crystal & symmetry & case & functional & computed energy gap [eV] \\
\hline
Mg2ZnO3 & Cmcm & - & HSE & 3.76 \\
tetragonal SrPdP & I4$_1$md, no. 109 & -1.5% axial strain in the [100] direction & HSE & 0.00 \\